Simulation summary

Calculations on O_{i}-In_{Ga} in beta-Ga2O3 (charge -1, spin 1/2, on the Ga site with 6 O at a mean 2.00 Å, about C1 symmetry, nucleus: O with 2 Ga at 1.85 to 1.86 Å and 1 In at 2.11 Å, 2.16 Å from the atom with the most spin) with HSE06 (remark: this charge is never the stable one) yield a smallest-magnitude principal value of the ¹⁷O hyperfine tensor of -6.68 MHz, a ¹⁷O A-tensor eigenvalue of intermediate magnitude of -6.76 MHz, a ¹⁷O HFC principal value Aii (greatest in magnitude) of -111 MHz and a core correction A1c to the ¹⁷O Fermi-contact hyperfine coupling of 29.4 MHz.
Calculations on a Pd_{Zr} center in monoclinic ZrO2 (#14) (charge +2, spin 1, about C1 symmetry, nucleus: O with 3 Zr at 2.03 to 2.22 Å, 2.72 Å from the atom with the most spin) with HSE06 (remark: a lower, rearranged state exists) yield a smallest-magnitude principal value of the ¹⁷O hyperfine tensor of -0.26 MHz, a ¹⁷O A-tensor eigenvalue of intermediate magnitude of -0.99 MHz, a ¹⁷O HFC principal value Aii (greatest in magnitude) of -15.0 MHz and a core correction A1c to the ¹⁷O Fermi-contact hyperfine coupling of 4.33 MHz.
With HSE06, we obtain for H_{i}-F_{O} in θ-Al2O3 (#12) (charge +1, spin 1/2, on the O site with 3 Al at a mean 1.83 Å, about C1 symmetry, nucleus: O with 4 Al at 1.77 to 2.00 Å, 2.25 Å from the atom with the most spin) (remark: this charge is never the stable one) a smallest-magnitude principal value of the ¹⁷O hyperfine tensor of -22.4 MHz, a ¹⁷O A-tensor eigenvalue of intermediate magnitude of -22.5 MHz, a ¹⁷O HFC principal value Aii (greatest in magnitude) of -40.4 MHz and a core correction A1c to the ¹⁷O Fermi-contact hyperfine coupling of 4.17 MHz.
Calculations on Zr_{Y}-Ca_{Y} in cubic Y2O3 (#206) (charge -1, spin 1/2, on the Y site with 6 O at a mean 2.28 Å and the Y site with 6 O at a mean 2.28 Å, about C1 symmetry, nucleus: O with 1 Zr at 2.17 Å, 2 Y at 2.26 to 2.35 Å and 1 Ca at 2.44 Å, 2.17 Å from the atom with the most spin) with HSE06 yield a smallest-magnitude principal value of the ¹⁷O hyperfine tensor of -12.5 MHz, a ¹⁷O A-tensor eigenvalue of intermediate magnitude of -12.6 MHz, a ¹⁷O HFC principal value Aii (greatest in magnitude) of -17.9 MHz and a core correction A1c to the ¹⁷O Fermi-contact hyperfine coupling of 1.00 MHz.
With HSE06, we obtain for a Sc_{Hf} center in ordered Hf0.5Zr0.5O2 (#7) (polar orthorhombic phase, Hf and Zr in alternate (001) planes, charge +1, spin 1, about C1 symmetry, nucleus: O with 2 Zr at 2.06 to 2.14 Å and 1 Hf at 2.15 Å, 2.68 Å from the atom with the most spin) (remark: a lower, rearranged state exists) a smallest-magnitude principal value of the ¹⁷O hyperfine tensor of 0.70 MHz, a ¹⁷O A-tensor eigenvalue of intermediate magnitude of 1.24 MHz, a ¹⁷O HFC principal value Aii (greatest in magnitude) of -9.67 MHz and a core correction A1c to the ¹⁷O Fermi-contact hyperfine coupling of 2.95 MHz.
With HSE06, we obtain for Zr_{Hf}-Si_{Hf} in monoclinic HfO2 (#14) (charge -1, spin 1/2, about C1 symmetry, nucleus: O with 1 Si at 1.70 Å, 1 Hf at 2.12 Å and 1 Zr at 2.14 Å, 1.7 Å from the atom with the most spin) a smallest-magnitude principal value of the ¹⁷O hyperfine tensor of -23.7 MHz, a ¹⁷O A-tensor eigenvalue of intermediate magnitude of -24.3 MHz, a ¹⁷O HFC principal value Aii (greatest in magnitude) of -47.1 MHz and a core correction A1c to the ¹⁷O Fermi-contact hyperfine coupling of 5.54 MHz.
With HSE06, we obtain for B_{Mg}-Al_{Mg} in B1 MgO (charge +1, spin 1/2, about Cs symmetry, nucleus: O with 6 Mg at 2.09 to 2.12 Å, 2.99 Å from the atom with the most spin) a smallest-magnitude principal value of the ¹⁷O hyperfine tensor of -7.30 MHz, a ¹⁷O A-tensor eigenvalue of intermediate magnitude of -7.31 MHz, a ¹⁷O HFC principal value Aii (greatest in magnitude) of -8.37 MHz and a core correction A1c to the ¹⁷O Fermi-contact hyperfine coupling of -0.16 MHz.
Calculations on Al_{Ge}-Al_{Ge} in argutite (GeO2) (charge -1, spin 1/2, about Cs symmetry, nucleus: O with 2 Ge at 1.85 to 1.88 Å and 1 Al at 1.88 Å, 2.65 Å from the atom with the most spin, mean of 2 alike) with HSE06 yield a smallest-magnitude principal value of the ¹⁷O hyperfine tensor of 1.27 MHz, a ¹⁷O A-tensor eigenvalue of intermediate magnitude of 1.35 MHz, a ¹⁷O HFC principal value Aii (greatest in magnitude) of -11.9 MHz and a core correction A1c to the ¹⁷O Fermi-contact hyperfine coupling of 3.42 MHz.
Calculations on B on Si's site next to S on O's site in α-quartz SiO2 (P3221) (charge 0, spin 1/2, about C1 symmetry, nucleus: O with 2 Si at 1.61 Å, 3.19 Å from the atom with the most spin) with HSE06 yield a smallest-magnitude principal value of the ¹⁷O hyperfine tensor of -4.33 MHz, a ¹⁷O A-tensor eigenvalue of intermediate magnitude of -4.35 MHz, a ¹⁷O HFC principal value Aii (greatest in magnitude) of -10.0 MHz and a core correction A1c to the ¹⁷O Fermi-contact hyperfine coupling of 1.27 MHz.